Calculated properties

We ran DFT (r2SCAN) on CdCSe3 [R-3c] (remark: doubtful: it includes the strain energy of another functional's geometry) and found that its heat of formation is 0.15 eV/atom.
We ran PET-OMAD-S (machine-learned potential) on L21 AlCu2Ti and found that its heat of formation is -0.32 eV/atom.
When Mo2RuCu [P4mm] is calculated with PET-OMat-S (machine-learned potential), the heat of formation is 0.22 eV/atom.
Measurements on CdSe (wurtzite, P63mc) find a formation enthalpy of -34.6 kcal/mol (298 K). When B1 CdSe is calculated with DFT (PBEsol), the heat of formation is -0.46 eV/atom.